DFT results

1. YMgPd2Ga2 (space group P-3m1): r2SCAN 400–700 nm absorption cross section per volume of a sphere in water in the small-particle limit 31 μm²/μm³, 700–1350 nm absorption cross section per volume of a sphere in water in the small-particle limit 3.5 μm²/μm³
2. Co3Mn5 (space group Cmmm): r2SCAN 400–700 nm absorption cross section per volume of a sphere in water in the small-particle limit 11 μm²/μm³, 700–1350 nm absorption cross section per volume of a sphere in water in the small-particle limit 3.4 μm²/μm³
3. Ni2Ti5Ge (space group I4/mcm): r2SCAN 400–700 nm absorption cross section per volume of a sphere in water in the small-particle limit 13 μm²/μm³, 700–1350 nm absorption cross section per volume of a sphere in water in the small-particle limit 5.4 μm²/μm³
4. Ga8Pd4Y (space group I4/mmm): r2SCAN 400–700 nm absorption cross section per volume of a sphere in water in the small-particle limit 15 μm²/μm³, 700–1350 nm absorption cross section per volume of a sphere in water in the small-particle limit 4.3 μm²/μm³
5. CuTiZr2 (space group P4/mmm): r2SCAN 400–700 nm absorption cross section per volume of a sphere in water in the small-particle limit 16 μm²/μm³, 700–1350 nm absorption cross section per volume of a sphere in water in the small-particle limit 3.0 μm²/μm³
6. IrRhGe4 (space group C2/c): r2SCAN 400–700 nm absorption cross section per volume of a sphere in water in the small-particle limit 21 μm²/μm³, 700–1350 nm absorption cross section per volume of a sphere in water in the small-particle limit 4.5 μm²/μm³
7. RhYSb (space group P-62m): r2SCAN 400–700 nm absorption cross section per volume of a sphere in water in the small-particle limit 11 μm²/μm³, 700–1350 nm absorption cross section per volume of a sphere in water in the small-particle limit 4.6 μm²/μm³
8. Ga2IrCa2 (space group C2/m): r2SCAN 400–700 nm absorption cross section per volume of a sphere in water in the small-particle limit 21 μm²/μm³, 700–1350 nm absorption cross section per volume of a sphere in water in the small-particle limit 7.2 μm²/μm³
9. Al3Au4Mg2 (space group Cmce): r2SCAN 400–700 nm absorption cross section per volume of a sphere in water in the small-particle limit 17 μm²/μm³, 700–1350 nm absorption cross section per volume of a sphere in water in the small-particle limit 2.9 μm²/μm³
10. Bi2Sc4PSe (space group P2/m): r2SCAN 400–700 nm absorption cross section per volume of a sphere in water in the small-particle limit 13 μm²/μm³, 700–1350 nm absorption cross section per volume of a sphere in water in the small-particle limit 6.7 μm²/μm³
11. Gd2CI (space group P63/mmc): r2SCAN 400–700 nm absorption cross section per volume of a sphere in water in the small-particle limit 10 μm²/μm³, 700–1350 nm absorption cross section per volume of a sphere in water in the small-particle limit 9.6 μm²/μm³
12. PtLa2Si2 (space group C2/m): r2SCAN 400–700 nm absorption cross section per volume of a sphere in water in the small-particle limit 16 μm²/μm³, 700–1350 nm absorption cross section per volume of a sphere in water in the small-particle limit 6.1 μm²/μm³
13. Lu2Os2Si2C (space group C2/m): r2SCAN 400–700 nm absorption cross section per volume of a sphere in water in the small-particle limit 11 μm²/μm³, 700–1350 nm absorption cross section per volume of a sphere in water in the small-particle limit 4.0 μm²/μm³
14. Al6Ru5Ge (space group Immm): r2SCAN 400–700 nm absorption cross section per volume of a sphere in water in the small-particle limit 16 μm²/μm³, 700–1350 nm absorption cross section per volume of a sphere in water in the small-particle limit 4.8 μm²/μm³
15. Sn3Ge (space group P-4m2): r2SCAN 400–700 nm absorption cross section per volume of a sphere in water in the small-particle limit 8.1 μm²/μm³, 700–1350 nm absorption cross section per volume of a sphere in water in the small-particle limit 3.5 μm²/μm³
16. Pd3RhSb2 (space group C2/m): r2SCAN 400–700 nm absorption cross section per volume of a sphere in water in the small-particle limit 15 μm²/μm³, 700–1350 nm absorption cross section per volume of a sphere in water in the small-particle limit 3.9 μm²/μm³
17. Pt3NiY2Ge4 (space group P-4m2): r2SCAN 400–700 nm absorption cross section per volume of a sphere in water in the small-particle limit 21 μm²/μm³, 700–1350 nm absorption cross section per volume of a sphere in water in the small-particle limit 6.5 μm²/μm³
18. Ga3Pd2La3 (space group P-62m): r2SCAN 400–700 nm absorption cross section per volume of a sphere in water in the small-particle limit 21 μm²/μm³, 700–1350 nm absorption cross section per volume of a sphere in water in the small-particle limit 4.3 μm²/μm³
19. BiAuPd2 (space group Fm-3m): r2SCAN 400–700 nm absorption cross section per volume of a sphere in water in the small-particle limit 15 μm²/μm³, 700–1350 nm absorption cross section per volume of a sphere in water in the small-particle limit 7.0 μm²/μm³
20. gallium bismuthide (space group Fmmm): r²SCAN+rVV10 400–700 nm absorption cross section per volume of a sphere in water in the small-particle limit 6.2 μm²/μm³, 700–1350 nm absorption cross section per volume of a sphere in water in the small-particle limit 1.6 μm²/μm³
21. ZrTi5C6 (space group C2/m): r2SCAN 400–700 nm absorption cross section per volume of a sphere in water in the small-particle limit 12 μm²/μm³, 700–1350 nm absorption cross section per volume of a sphere in water in the small-particle limit 5.8 μm²/μm³
22. La5Rh2Ge5 (space group C2/m): r2SCAN 400–700 nm absorption cross section per volume of a sphere in water in the small-particle limit 16 μm²/μm³, 700–1350 nm absorption cross section per volume of a sphere in water in the small-particle limit 6.5 μm²/μm³
23. IrCo2 (space group Immm): r2SCAN 400–700 nm absorption cross section per volume of a sphere in water in the small-particle limit 12 μm²/μm³, 700–1350 nm absorption cross section per volume of a sphere in water in the small-particle limit 3.6 μm²/μm³
24. AlCu2Ni5 (space group I4/mmm): r2SCAN 400–700 nm absorption cross section per volume of a sphere in water in the small-particle limit 17 μm²/μm³, 700–1350 nm absorption cross section per volume of a sphere in water in the small-particle limit 3.5 μm²/μm³
25. In2RhCaBa (space group P4/mmm): r2SCAN 400–700 nm absorption cross section per volume of a sphere in water in the small-particle limit 19 μm²/μm³, 700–1350 nm absorption cross section per volume of a sphere in water in the small-particle limit 7.9 μm²/μm³
26. In2Ca6NF (space group Fm-3m): r2SCAN 400–700 nm absorption cross section per volume of a sphere in water in the small-particle limit 12 μm²/μm³, 700–1350 nm absorption cross section per volume of a sphere in water in the small-particle limit 16 μm²/μm³
27. orthorhombic TiNiSi (space group Pnma): r2SCAN 400–700 nm absorption cross section per volume of a sphere in water in the small-particle limit 14 μm²/μm³, 700–1350 nm absorption cross section per volume of a sphere in water in the small-particle limit 4.1 μm²/μm³
28. SnGaPd (space group F-43m): r2SCAN 400–700 nm absorption cross section per volume of a sphere in water in the small-particle limit 11 μm²/μm³, 700–1350 nm absorption cross section per volume of a sphere in water in the small-particle limit 5.8 μm²/μm³
29. Rh4RuY5 (space group P4/mmm): r2SCAN 400–700 nm absorption cross section per volume of a sphere in water in the small-particle limit 22 μm²/μm³, 700–1350 nm absorption cross section per volume of a sphere in water in the small-particle limit 6.4 μm²/μm³
30. La4RhIrTe2 (space group P2/m): r²SCAN+rVV10 400–700 nm absorption cross section per volume of a sphere in water in the small-particle limit 9.5 μm²/μm³, 700–1350 nm absorption cross section per volume of a sphere in water in the small-particle limit 6.9 μm²/μm³
31. MoRu2Zn (space group Fm-3m): r2SCAN 400–700 nm absorption cross section per volume of a sphere in water in the small-particle limit 4.8 μm²/μm³, 700–1350 nm absorption cross section per volume of a sphere in water in the small-particle limit 1.7 μm²/μm³
32. PdNi6Fe (space group P-6m2): r2SCAN 400–700 nm absorption cross section per volume of a sphere in water in the small-particle limit 13 μm²/μm³, 700–1350 nm absorption cross section per volume of a sphere in water in the small-particle limit 3.8 μm²/μm³